Compound & Space group & Case & Method & Calculated direct band gap [eV] \\
\hline
Br$_{5}$ClCs$_{2}$Li$_{4}$ & I$\bar{4}$2m & +1.2% shear strain between [100] and [001] & HSE06 & 5.885 \\